At the r2SCAN level, Te-site S (site 1 of 3) in Pt2Te3 in R-3m, rhombohedral (S doping level: 16.7%) shows a lattice parameter a of 3.945 Å, a lattice parameter c of 54.15 Å, an avg. dopant–NN distance (3 neighbors) of 2.550 Å and a volumetric strain based on volume per atom of -2.423 %.